Computed values

compound	space group	theory	energy of formation [eV per atom]
La2PtRhP2	P-6m2	GGA-PBEsol	-1.35
AgGa2InLa	Imm2	HSE	-0.52